First-principles data

| formula | space group | system | theory | result | measured |
|---|---|---|---|---|---|
| Mg2ZnN2 | I4/mmm, No. 139 | - | HSE06 hybrid DFT | cell length a 3.129 Å; cell length c 12.18 Å; volumetric mass density 3.956 g/cc; average nearest-neighbour interatomic distance 1.957 Å; minimum atomic pair distance r_min 1.828 Å | - |
| MgSc6Ir5 | C2/m, No. 12 | - | r2SCAN meta-GGA | cell length a 7.924 Å; b-axis lattice constant 13.85 Å; cell length c 4.596 Å | - |
| copper aluminum ditelluride | - | ultrathin sheet | r2SCAN meta-GGA | cell length a 4.100 Å; b-axis lattice constant 4.108 Å; vertical height h between the lowest and highest atoms 3.377 Å | - |
| RuAl2 | I4/mmm, No. 139 | - | r2SCAN meta-GGA | cell length a 3.122 Å; cell length c 8.447 Å | - |
| Nb9Pd26Au | I4/mmm, No. 139 | - | r2SCAN meta-GGA | cell length a 11.72 Å; cell length c 8.032 Å | - |
| CdZn5O6 | Cm, No. 8 | N substituting for O (NO) (site 5 of 6), doped with 16.7% nitrogen | r2SCAN meta-GGA | cell length a 17.17 Å; b-axis lattice constant 3.221 Å; cell length c 5.709 Å; mean dopant-site bond length (CN = 4) 1.946 Å; ΔV_atom/V_atom -0.261 % | - |
| hexagonal GST-147 | - | - | r2SCAN+rVV10 | cell length a 4.269 Å; cell length c 24.15 Å | a = 4.21, c = 23.65 Å (hexagonal) |
| 24R-silicon carbide | R3m, No. 160 | O substituting for C (OC) (site 3 of 8), doped with 12.5% oxygen | r2SCAN meta-GGA | cell length a 3.061 Å; cell length c 62.33 Å; mean dopant-site bond length (CN = 4) 2.138 Å; ΔV_atom/V_atom 1.988 % | - |
| Sr2HfPbO6 | P2_1/c, No. 14 | - | HSE06 hybrid DFT | cell length a 5.800 Å; b-axis lattice constant 5.877 Å; cell length c 10.08 Å; volumetric mass density 7.768 g/cc; average nearest-neighbour interatomic distance 2.173 Å; lattice parameter β (conventional cell) 125.1 ° | - |
| Sc4PdNi3 | R-3m, No. 166 | - | r2SCAN meta-GGA | cell length a 4.507 Å; cell length c 22.09 Å; volumetric mass density 5.928 g/cc; average nearest-neighbour interatomic distance 2.705 Å; minimum atomic pair distance r_min 2.694 Å | - |
| Ba3NiO4 | R-3c | Se substituting for Ni, 1 in 4 | r2SCAN meta-GGA | cell length a 7.883 Å; cell length c 16.63 Å; mean dopant-site bond length (CN = 3) 1.992 Å; ΔV_atom/V_atom 1.162 % | - |
| Ru5Ge | P2/m, No. 10 | - | r2SCAN meta-GGA | cell length a 3.778 Å; b-axis lattice constant 3.787 Å; volumetric mass density 11.57 g/cc; average nearest-neighbour interatomic distance 2.607 Å; avg. distance from Ge to its 12 NNs 2.730 Å | - |
| Cu2CdSiS2Se2 | P1, No. 1 | - | r2SCAN meta-GGA | cell length a 5.593 Å; b-axis lattice constant 5.602 Å; cell length c 6.563 Å; volumetric mass density 4.914 g/cc; average nearest-neighbour interatomic distance 2.273 Å; avg. distance from Cd to its 4 NNs 2.609 Å | - |
| MnFe2Ni5 | C2/m, No. 12 | - | r2SCAN meta-GGA | cell length a 7.795 Å; b-axis lattice constant 3.619 Å; cell length c 7.272 Å | - |
| manganese sulfide | Cmc2_1, No. 36 | Sb substituting for S (SbS), site fraction 1/16 | GGA-PBEsol | cell length a 3.804 Å; b-axis lattice constant 6.359 Å; cell length c 6.158 Å; mean dopant-site bond length (CN = 4) 2.694 Å; ΔV_atom/V_atom -3.562 % | - |
| K3BAs2 | C2/c, No. 15 | Te substituting for As (TeAs), site fraction 1/8 | HSE06 hybrid DFT | cell length a 9.725 Å; b-axis lattice constant 9.280 Å; cell length c 9.218 Å; mean separation between the doped site and its nearest neighbour (NN) 2.203 Å; ΔV_atom/V_atom 2.077 % | - |